Computed values

reaction Ru(hfac)2(CO)2* → Ru(hfac)2(CO)* + CO* on Ru(0001) precovered with 3.8 CO per nm², 1.59 nm² cell, hfac: hexafluoroacetylacetonate
functional: RPBE//rev-vdW-DF2
ΔETS relative to the clean surface (gas-phase reference for both): 1.16 eV